{"compound": "tetragonal Pd2BaO4", "space_group": "I41/a", "method": "Meep, on r2SCAN", "WGP extinction ratio at 248 nm [dB]": 12.0, "wire grid polarizer transmission (248 nm) [%]": 49}
{"compound": "Nb4C3S2", "space_group": "P-3m1", "system": "gap: HSE06, wavelength: 248, period: 100, width: 30, height: 150", "method": "Meep, on r2SCAN+rVV10", "WGP extinction ratio at 248 nm [dB]": 41.8, "wire grid polarizer transmission (248 nm) [%]": 40}